GGA-PBEsol gives W₂SnHfN₄O₄ (space group Cm, No. 8) an E_f of -1.37 eV per atom.

SevenNet-0 (machine-learned potential) predicts that CsCl-type RhFe has an E_f of -0.11 eV per atom.

GGA-PBEsol predicts that Ge3SiO8 (space group Immm) has an E_f of -1.89 eV per atom.

GGA-PBEsol gives AlIn₂P₃ (space group P3̄m1, No. 164) an E_f of -0.11 eV per atom.

r2SCAN meta-GGA predicts that Cu4Br3Cl (space group Pm-3m) has an E_f of -0.31 eV per atom.

GGA-PBE gives Pd₃Ru₃Sc₂C₂ (space group P4̄m2, No. 115) an E_f of -0.27 eV per atom.

GGA-PBE gives PtRu₂ (space group P6̄2m, No. 189) an E_f of 0.06 eV per atom.

PET-MAD-S 1.6 (machine-learned potential) predicts that IrAl3 (space group Pm-3m) has an E_f of -0.55 eV per atom.